First-principles data

[DFT (PBE)] Ti2AgLaO6 (P4/mmm, No. 123): theoretical band gap = 1.85 eV
[PBE0@PBE] NbInO4 (P-4m2, No. 115), pressurized to 4 GPa: theoretical Eg^dir = 5.094 eV
[SCAN] Sn2ScKO6 (P4/mmm, No. 123): electron effective mass m* = 0.26 m₀
[DFT (PBE)] In3Al4P4As3 (R3m): electron effective mass m* = 0.09 m₀